Computed values

Compound & Symmetry & Case & Theory & Remark & Result \\
\hline
NbVP & No. 62 & isolated Mn impurity & r²SCAN & it replaces V; with a chemical potential of -0.76 eV for the replaced atom & heat of solution ΔH_sol from the pure element -0.23 eV \\
BaAs3 & No. 12 & isolated Sn impurity & r2SCAN+rVV10 & it replaces As; with a chemical potential of -0.2 eV for the replaced atom & heat of solution ΔH_sol from the pure element -0.19 eV \\
L12 Fe3Ga & Pm-3m & dilute Sn solute & r²SCAN & it replaces Ga; with a chemical potential of -0.46 eV for the replaced atom & heat of solution ΔH_sol from the pure element 0.63 eV \\
hcp Hf & P63/mmc & dilute Cu solute & r²SCAN & it replaces Hf & heat of solution ΔH_sol from the pure element 0.70 eV; solution energy E_sol at solute saturation 1.16 eV; volume change ΔV -10.7 Å³ per solute atom \\